Q: What does PBEsol give for In<sub>3</sub>Al<sub>2</sub>P<sub>3</sub>Sb<sub>2</sub> (R3m, no. 160) (+2.25% shear strain between [11-20] and [0001])?
A: The lowest optical phonon at the zone centre (negative if imaginary) is 27.86 cm⁻¹.

Q: What does r2SCAN give for TaIr<sub>2</sub>Cu (I4/mmm, no. 139) (-1.6% biaxial strain in the (001) plane)?
A: The lowest optical phonon at the zone centre (negative if imaginary) is 133.8 cm⁻¹.

Task: estimate the PBEsol result for InBiO2 (P63/mmc) (-3.6% biaxial strain in the (11-20) plane, other dimensions held).
Answer: lowest optical phonon at the zone centre (negative if imaginary) 16.33 cm⁻¹

Q: What does PET-OMat-S (machine-learned potential) give for ordered NiSn<sub>1.25</sub>Ge<sub>0.75</sub> (P-43m, no. 215) (+1.6% uniaxial strain along [001])?
A: The lowest optical phonon at the zone centre (negative if imaginary) is 36.88 cm⁻¹.

Q: What does optB86b-vdW give for VCu (P4/mmm, no. 123) (on the lattice of VPt)?
A: The lowest optical phonon at the zone centre (negative if imaginary) is 170.5 cm⁻¹.

Q: What does HSE06 give for PbLaAuSeTe<sub>2</sub> (Cmcm, no. 63)?
A: The lowest optical phonon at the zone centre (negative if imaginary) is -30.93 cm⁻¹.

Q: What does LDA give for 4H-tin(IV) sulfide (P6<sub>3</sub>mc, no. 186)?
A: The lowest optical phonon at the zone centre (negative if imaginary) is 32.63 cm⁻¹.

Task: estimate the HSE06 result for TiRuAs (P-62m, no. 189).
Answer: lowest optical phonon at the zone centre (negative if imaginary) -55.48 cm⁻¹

Q: What does PBEsol give for rutile MgF2 (P42/mnm) (+1.5% shear strain between [001] and [110])?
A: The lowest optical phonon at the zone centre (negative if imaginary) is 84.35 cm⁻¹, the mean lattice thermal conductivity at 300 K is 20.06 W/(m K), the lattice thermal conductivity across the c axis at 300 K is 16.66 W/(m K), the lattice thermal conductivity along the c axis at 300 K is 26.87 W/(m K) and the mean lattice thermal conductivity at 300 K with a single isotope of each element is 20.34 W/(m K).
In experiments on unstrained MgF2 (P42/mnm), the thermal conductivity is 15 W/(m K) (293 K), the thermal conductivity is 21 W/(m K) (single crystal, in the basal plane) and the thermal conductivity is 30 W/(m K) (single crystal, along c).

Q: What does SevenNet-0 (machine-learned potential) give for CoNi2 (I4/mmm) (-0.5% biaxial strain in the (001) plane)?
A: The lowest optical phonon at the zone centre (negative if imaginary) is 161.8 cm⁻¹.

Task: estimate the MACE-MPA-0 (machine-learned potential) result for Pt<sub>2</sub>Au<sub>3</sub> (R-3m, no. 166) (+1% biaxial strain in the (0001) plane).
Answer: lowest optical phonon at the zone centre (negative if imaginary) 32.28 cm⁻¹

Task: estimate the r2SCAN result for ordered Ga<sub>0.25</sub>Al<sub>0.75</sub>N (R-3m, no. 166).
Answer: lowest optical phonon at the zone centre (negative if imaginary) 159.8 cm⁻¹, mean lattice thermal conductivity at 300 K 21.10 W/(m K), lattice thermal conductivity across the c axis at 300 K 25.07 W/(m K), lattice thermal conductivity along the c axis at 300 K 13.16 W/(m K) and mean lattice thermal conductivity at 300 K with a single isotope of each element 21.24 W/(m K)